{"formula": "elemental tantalum", "sg": "#229", "case": "sheared along [11-1] on (112), cell otherwise free to relax", "xc": "r²SCAN", "d_min(Ta–Ta) at peak stress (neighbor pairs of the unstrained lattice) [Å]": 2.84, "max. Ta-Ta interatomic distance at max. stress (zero-strain neighbor list) [Å]": 3.39}